Computed values

Pb$_{4}$MgS$_{5}$ (lead magnesium sulfide) [R-3m, #166]
functional: r2SCAN meta-GGA
formation energy: -0.85 eV atom⁻¹